DFT results

[r²SCAN+rVV10] C10H10CdCl2N2S2 (C2/c): 2p orbital population per C atom (occupied states) = 2.7, centre of gravity of the occupied C 2p states with respect to the top of the valence band = -5.36 eV, 3p orbital population per S atom (occupied states) = 4.5, centre of gravity of the occupied S 3p states with respect to the top of the valence band = -1.81 eV, 3p orbital population per Cl atom (occupied states) = 5.7, centre of gravity of the occupied Cl 3p states with respect to the top of the valence band = -1.75 eV